Computed values

Within HSE06 hybrid DFT, the C interstitial near the SiO₂/4H-SiC(11̄00) interface (0.9 Å into the 4H-SiC from interface 1, bonded to 3 C at charge +2, bonded to 3 C + 1 Si at charge -4) (remark: one site in one model) is found to have a net spin magnetic moment in charge state +2 of 0.00 Bohr magnetons, a C–C bond length, the shortest bond of the C atom, in charge state +2 of 1.466 angstrom and an atomic charge of C in the intrinsic atomic orbital basis, charge state +2 of 0.18 e.
NH₂ on Mo(321) (cell cross-section 1.11 nm^2) was studied in r²SCAN+rVV10//rev-vdW-DF2, where its average formation energy per adsorbate at a coverage of 0.9 nm⁻², relative to gas-phase NH₃ and H₂ equals -1.87 eV, its average formation energy per adsorbate at a coverage of 3.6 nm⁻², relative to gas-phase NH₃ and H₂ equals -1.78 eV, its average formation energy per adsorbate at a coverage of 5.4 nm⁻², relative to gas-phase NH₃ and H₂ equals -1.64 eV, its average formation energy per adsorbate at a coverage of 7.2 nm⁻², relative to gas-phase NH₃ and H₂ equals -1.51 eV, its average formation energy per adsorbate at a coverage of 9.0 nm⁻², relative to gas-phase NH₃ and H₂ equals -1.36 eV and its average formation energy per adsorbate at a coverage of 10.8 nm⁻², relative to gas-phase NH₃ and H₂ equals -1.19 eV.